Simulation summary

DD-PBE0 on HSE06 geometries gives a vanadium dopant on an In site in bixbyite indium oxide [Ia-3, #206] (charge 0, spin 1, on the In site with 6 O at a mean 2.19 Å, about C2 symmetry, nucleus: In with 6 O at 2.18 to 2.22 Å, 3.8 Å from the atom with the most spin, mean of 2 alike) a quadrupolar coupling constant CQ of ¹¹⁵In of 149 MHz and a local spin population from Voronoi analysis of 0.001 electrons.